Ti₅Te₈ in C2/m by r²SCAN+rVV10 → g(E_F) 0.37 per eV per atom
Zr₅Co₂Cu in I4/mcm by r2SCAN → g(E_F) 0.69 per eV per atom
Zr3PdAl3Ge2 in P-62m by r2SCAN → g(E_F) 0.56 per eV per atom
ordered Hf₀.₇₅Ti₀.₂₅Pt in Pm by r2SCAN → g(E_F) 0.60 per eV per atom